Simulation summary

r2SCAN+rVV10 predicts that a Ni (100) (Fm-3m)/HfO2 (100) (Pca21) junction (remark: this method failed a lab check: work of separation) has an ideal work of separation of 2.00 J/m2.
r2SCAN+rVV10 with HSE06 band edges predicts that Im-3m Nb(100) on P63/mmc ScAl3C3(10-10) (remark: this method failed a lab check: a barrier's change between two metals on one substrate) has an n-SBH of 0.216 eV and a p-SBH of 0.514 eV.
r2SCAN+rVV10 gives an Ir (001)/WO3 (001) (monoclinic tungsten trioxide type) stack an interface spacing of 2.03 Å.
r2SCAN+rVV10 with HSE06 band edges predicts that Fm-3m PbS(100) on Pnma SrZrO3(010) has a valence band offset (film relative to the substrate) of 2.91 eV and a conduction band offset (film relative to the substrate) of -1.95 eV.
r2SCAN+rVV10 gives a CaSnF6 (01-12) (R-3)/InN (10-10) (P63mc) junction an ideal work of separation of 0.822 J/m2, a smallest cross-interface atomic separation of 2.20 Å and a potential step due to the interface dipole of 0.136 eV.
r2SCAN predicts that orthorhombic lanthanum copper silicide La3Cu4Si4 [Immm, orthorhombic] has a density of 6.09 g/cm³, an E_compound − E_competing phases of -6 meV atom⁻¹, an atomisation energy per atom of 4.84 eV/atom and a density of states at the Fermi level of 0.39 per eV per atom.
r2SCAN+rVV10 with HSE06 band edges predicts that BAs (110) (F-43m) covered by NaYS2 (10-14) (R-3m), fit 3 has a valence band offset (film relative to the substrate) of -1.16 eV and a conduction band offset (film relative to the substrate) of 0.269 eV.
r2SCAN+rVV10 with HSE06 band edges gives Bi2MgO6 (110) (P42/mnm) covered by AlP (110) (F-43m) a valence band offset (film relative to the substrate) of 1.14 eV and a conduction band offset (film relative to the substrate) of 2.34 eV.
r2SCAN+rVV10 gives a C (0001) (P63/mmc)/NaBiO3 (0001) (R-3) junction a smallest cross-interface atomic separation of 2.68 Å and a potential step due to the interface dipole of -0.0620 eV.
r2SCAN+rVV10 predicts that Pm-3m CoAl(110) on P-4m2 Ga2AsP(100) [zincblende (110)], fit 3 has a smallest cross-interface atomic separation of 2.23 Å and a potential step due to the interface dipole of 0.516 eV.
r2SCAN+rVV10 predicts that a Cu (100) (Fm-3m)/ScNbO4 (110) (P2/c) junction, fit 2 (remark: this method failed a lab check: work of separation) has an ideal work of separation of 0.908 J/m2.
r2SCAN+rVV10 gives a PrPt2 (110) (Fd-3m)/LaAsTe (001) (Pnma) junction a smallest cross-interface atomic separation of 2.44 Å and a potential step due to the interface dipole of 0.238 eV.
r2SCAN+rVV10 gives a TiAl3 (112) (I4/mmm)/NiSi3P4 (102) (I-42m) junction (remark: this method failed a lab check: work of separation) an ideal work of separation of 1.94 J/m2.
r2SCAN+rVV10 predicts that P63mc GaN(11-20) on Fd-3m C(100) has a smallest cross-interface atomic separation of 1.30 Å.
r2SCAN+rVV10 predicts that a W (110) (Im-3m)/Cu (110) (Fm-3m) junction, fit 2 has an ideal work of separation of 4.25 J/m2, a smallest cross-interface atomic separation of 2.54 Å and a work function difference (film minus the substrate) of 0.528 eV.
r2SCAN gives tetragonal Mn-Fe-Al compound Mn2FeAl3 [P4/mmm, tetragonal] (spin polarization neglected) a ΔHf of 0.09 eV/atom.
r2SCAN+rVV10 with HSE06 band edges gives In (101)/monolayer GaTe (remark: this method failed a lab check: a barrier's change between two contacts, against spectra) an n-SBH of 0.415 eV and a p-SBH of 1.71 eV.
r2SCAN+rVV10 predicts that a CdS (10-10) (P63mc)/SrF2 (111) (Fm-3m) junction has an ideal work of separation of 0.563 J/m2, a smallest cross-interface atomic separation of 2.33 Å and a potential step due to the interface dipole of 0.928 eV.
r2SCAN+rVV10 predicts that Cu(001) on ZnWO4(010) (wolframite structure) has an interface spacing of 1.95 Å.
r2SCAN+rVV10 predicts that an YB12 (111) (Fm-3m)/Cu3Sn (100) (Pmmn) junction has an ideal work of separation of 3.43 J/m2, a smallest cross-interface atomic separation of 2.12 Å and a work function difference (film minus the substrate) of 1.22 eV.
r2SCAN+rVV10 predicts that Sb(0001) on MgO(001) (rock salt structure) (remark: this method failed a lab check: a work of adhesion's change between two substrates) has an ideal work of separation of 0.320 J/m2, a work of adhesion Wad (at most 2γ_metal) of 0.323 J/m2 and an angle of contact of 85.7 deg.
r2SCAN+rVV10 gives a MgTe (10-10) (P63mc)/La2SiO5 (100) (P21/c) junction an ideal work of separation of 1.14 J/m2, a smallest cross-interface atomic separation of 1.95 Å and a potential step due to the interface dipole of 2.92 eV.
r2SCAN+rVV10 with HSE06 band edges gives Fm-3m PbSe(110) on R-3m TlBiS2(10-14) a valence band offset (film relative to the substrate) of 0.0677 eV and a conduction band offset (film relative to the substrate) of -0.0183 eV.
r2SCAN+rVV10 with HSE06 band edges gives Mg(OH)2/SnSb2Te4 bilayer (remark: this method failed a lab check: barrier for holes) a valence band offset (bottom layer relative to the top layer) of 0.738 eV.